First-principles data

crystal, case, method, remark, Hf 4f7/2 XPS binding energy referred to the vacuum level of the surface before adsorption and calibrated to a single measured peak [eV]
bare (-111) surface of monoclinic HfO2, "surface Hf atom (bonded to 6 O, and to N of the adsorbate; 0.8 Å below the adsorbate-free surface's top heavy atom) beside intact adsorbed SiMe3(NMe2), 0.76 nm⁻² coverage", r2SCAN ΔSCF on r2SCAN+rVV10 geometries, "its lab check passed, but had no case like this; its calibration, in a metal, may not carry over; less sure for a transition metal in a compound", 21.45